Computed values

According to r2SCAN and r2SCAN+rVV10, K2NaBP2 [C2/m] has a highest LO frequency of the IR-active modes of 1177 cm-1. According to r2SCAN, AuLaOSe [#67] has a highest LO frequency of the IR-active modes of 514 cm-1. According to r2SCAN, K2ZnH4 [Pnma] has a highest LO frequency of the IR-active modes of 1591 cm-1. At the r2SCAN level, GaNiTa [#216] shows a highest LO frequency of the IR-active modes of 305 cm-1. At the r2SCAN and r2SCAN+rVV10 level, CdAg2GeTe2Se2 [#5] shows a highest LO frequency of the IR-active modes of 270 cm-1. At the r2SCAN level, CaZrO3 [R-3] shows a highest LO frequency of the IR-active modes of 695 cm-1. At the r2SCAN and r2SCAN+rVV10 level, In2SbP [#122] shows a highest LO frequency of the IR-active modes of 327 cm-1. According to r2SCAN+U and HSE06, CeB2O4Cl [#2] has a highest LO frequency of the IR-active modes of 1570 cm-1. According to r2SCAN, GaZn2AgSe4 [#121] has a highest LO frequency of the IR-active modes of 268 cm-1. At the r2SCAN level, AlYGeO5 [#55] shows a highest LO frequency of the IR-active modes of 861 cm-1. At the r2SCAN+U and HSE06 level, V2MgO2F6 [#1] shows a highest LO frequency of the IR-active modes of 963 cm-1. According to r2SCAN+U and HSE06, MnSbO4 [#65] has a highest LO frequency of the IR-active modes of 804 cm-1. At the r2SCAN level, Pt4BaAs6 [#15] shows a highest LO frequency of the IR-active modes of 267 cm-1. At the r2SCAN level, PtNa2O2 [#71] shows a highest LO frequency of the IR-active modes of 643 cm-1. At the r2SCAN level, ZrCaN2 [#166] shows a highest LO frequency of the IR-active modes of 613 cm-1. At the r2SCAN level, MoMgCa2N4 [#31] shows a highest LO frequency of the IR-active modes of 902 cm-1. At the r2SCAN level, Zn4TeSe2S [#121] shows a highest LO frequency of the IR-active modes of 312 cm-1. According to r2SCAN and r2SCAN+rVV10, Ag2Y2Te3S [#8] has a highest LO frequency of the IR-active modes of 299 cm-1. At the r2SCAN level, beta-TaON [P21/c] shows a highest LO frequency of the IR-active modes of 842 cm-1. At the r2SCAN level, InNi2Ti2Sb [#122] shows a highest LO frequency of the IR-active modes of 286 cm-1. At the r2SCAN and HSE06 level, Ir4Sr7O19 [#2] shows a highest LO frequency of the IR-active modes of 796 cm-1. At the r2SCAN level, Na2Cd(SO4)2·4H2O [P21/c] shows a highest LO frequency of the IR-active modes of 3515 cm-1. At the r2SCAN level, SrVO2(PO4) [P21/c] shows a highest LO frequency of the IR-active modes of 1168 cm-1. At the r2SCAN level, Na2CdS2O8 [#15] shows a highest LO frequency of the IR-active modes of 1215 cm-1. At the r2SCAN and HSE06 level, Sr3O2(PO4) [Cmc21] shows a highest LO frequency of the IR-active modes of 1037 cm-1. At the r2SCAN level, ZnMg2O3 [#164] shows a highest LO frequency of the IR-active modes of 689 cm-1. At the r2SCAN level, PrP5 [P21/m] shows a highest LO frequency of the IR-active modes of 478 cm-1. At the r2SCAN+U and HSE06 level, ZnMnFe4O8 [F-43m] shows a highest LO frequency of the IR-active modes of 629 cm-1. At the r2SCAN level, chlorspodiosite (Ca2PO4Cl) shows a highest LO frequency of the IR-active modes of 1122 cm-1. According to r2SCAN and r2SCAN+rVV10, BS2 [#14] has a highest LO frequency of the IR-active modes of 1017 cm-1. At the r2SCAN level, SrBPO5 [P3121] shows a highest LO frequency of the IR-active modes of 1269 cm-1. According to r2SCAN, Zr2TiPd4Sb4 [I-42m] has a highest LO frequency of the IR-active modes of 238 cm-1.